With harmonic transition-state theory on r2SCAN+rVV10//rev-vdW-DF2, we obtain for SiH2Cl2* → SiHCl2* + H* on Si-terminated C54-TiSi2(111) with preadsorbed N(CH3)2 at 3.7 nm⁻² (in-plane cell area 1.36 nm²) (remark: the same calculation in rev-vdW-DF2 missed its lab check on clean surfaces' barriers; the layer rearranges into a higher form than its reference, and a lower one may exist; any barrier to entering the layer is left out) a base-10 logarithm of the reaction probability per incident gas molecule at 300 °C, if not blocked by the layer of -4.6. With harmonic transition-state theory on rev-vdW-DF2, we obtain for the reaction Ir(C2H4)2(acac)* → Ir(CH3C(O)CC(CH3)O)(C2H4)2* + H* on Ir(211) precovered with 6.6 CH3 per nm² (1.82 nm² cell, acac: acetylacetonate) (remark: this method missed its lab check on clean surfaces' barriers; the barrier may be far too high, as the path may not begin at the reactant's lowest pose; DFT didn't follow the whole path; may be too fast, as any rise to the separated fragments isn't counted) a log10(k1/s⁻¹), forward step, T = 200 °C of -2.6, a log10(k1/s⁻¹), forward step, T = 300 °C of -0.1, a log10(k1/s⁻¹), forward step, T = 400 °C of 1.7 and a base-10 logarithm of the reaction probability per incident gas molecule at 300 °C, if not blocked by the layer of -12.4. With rev-vdW-DF2, we obtain for the band of the Si-O stretch of OH bonded to Si (mixed with the motion of the slab's own bonds; bend of OH bonded to Si; the 2nd highest in wavenumber of 3 such; 2 modes per cell) at the reacting site after the step O-H* + HfCl4 → O-HfCl3* + HCl on α-quartz SiO2(10-10) surface with 7.6 vicinal silanols/nm² (in-plane cell area of 1.3 nm²) (remark: the product may have lower forms) a mean bond distance of the stretching bonds of 1.645 Å. Calculations on a HfSSe (Se-Hf-S from the bottom) on ZrS2 bilayer in AbC AbC stacking (stacking notation starts at the bottom, capitals mark anions, common in-plane lattice imposed on the layers) with r2SCAN+rVV10 (remark: not checked against measurements) yield a theoretical Eg of 0.90 eV.